Simulation summary

* ordered FeAs0.5Sb0.5 (space group Amm2, #38): DFT (PBEsol) net magnetic moment μ 0.51 μ_B/atom
* CdMn4S5 (space group R-3m, #166), +1.5% (0001) biaxial strain: DFT (PBEsol) density of states N(E) averaged over approximately EF ± 0.2 eV 0.460 states/eV per atom, spin polarization P close to the Fermi level -20.23 %, maximum local spin moment 3.980 Bohr magnetons, half-trace of the in-plane stress tensor (compression negative) 1.798 GPa
* HgBe4Te5 (space group I-4, #82): DFT (PBEsol) orientationally averaged effective hole mass (harmonic average) 0.279 m0
* ordered Hf0.5Zr0.5Se2 (space group P-3m1, #164): PBE+D3(BJ) mean atomic volume 24.3 Å³/atom
* ordered PtGe0.25Si0.75 (space group Pm, #6), +1% (010) biaxial strain: PET-OMat-S (machine-learned potential) mean atomic volume 15.8 Å³/atom
* PdPt (space group Imm2, #44): MACE-MPA-0 (machine-learned potential) formation energy per atom -0.03 eV/atom
* FeCoB (space group Ima2): DFT (PBEsol) formation energy per atom -0.35 eV/atom
* ordered Si0.5Sn0.5 (space group P63/mmc, #194): DFT-LDA (remark: doubtful: it includes the strain energy of another functional's geometry) ΔE relative to P2/c 102.5 meV atom⁻¹
* Zr2Ti2VN5 (space group R-3m, #166), under biaxial strain of +1.6% in the (0001) plane, other dimensions fixed: DFT (PBEsol) avg. NN distance rNN 2.172 Å, shortest V–neighbor distance in the first coordination shell 2.123 Å, longest V–neighbour distance in the first coordination sphere 2.123 Å
* Pb2CaI6 (space group P3m1, #156): DFT (PBEsol) effective mass of electrons 0.34 m0
* LiLu4AlSe8 (space group F-43m, #216): DFT (PBEsol) (remark: without LO-TO splitting) ω_max(Γ) 329 1/cm
* CdMnO2 (space group C2/m, #12): BLYP maximum local spin moment 4.434 Bohr magnetons